formula  symmetry  case  theory  result
rhombohedral Cd7S2Se2Te3  No. 160  -  HSE06 hybrid DFT  computed Eg^dir 0.879 eV
tetragonal potassium cadmium titanium oxide (K2CdTiO4)  No. 82  -  DD-RSH-CAM  computed Eg^dir 6.825 eV
rhombohedral SrP2PtO6  No. 166  -  HSE06 hybrid DFT  computed Eg^dir 2.502 eV; optical transition energy (median) 8.201 eV
trigonal cadmium lead zinc selenide (CdPb3Zn4Se8)  No. 156  using the CdHg3Zn4Se8 cell parameters  CAM-B3LYP+SOC  computed Eg^dir 3.417 eV
Na2InBiCl6  R3  -  optB86b-vdW  computed Eg^dir 3.155 eV
monoclinic scandium indium tantalum oxide (ScInTa2O8)  No. 3  -  DD-PBE0  computed Eg^dir 5.646 eV
tetragonal silver thallium indium sulfide (Ag2TlInS4)  No. 82  -  HSE06 hybrid DFT  computed Eg^dir 0.890 eV
tetragonal scandium hafnium niobium oxide (ScHf2NbO8)  No. 119  -  LMBJ  computed Eg^dir 3.701 eV
trigonal lithium hexafluorohafnate  No. 162  -  HSE06 hybrid DFT  computed Eg^dir 10.04 eV
Li2SiO3  Cmc21  +3.6% uniaxial strain along [010]  DFT (PBEsol)  computed Eg^dir 5.357 eV
monoclinic ordered Ga0.25In0.25Al0.5N  No. 12  uniaxially strained by -0.75% along [001]  HSE06 hybrid DFT  computed Eg^dir 3.522 eV; strain-induced change in total energy 0.653 meV atom⁻¹; uniaxial stress σ (positive in tension) -2.857 GPa
orthorhombic carbon disulfide  No. 64  +4.5% equibiaxial strain in (010)  rVV10  computed Eg^dir 2.879 eV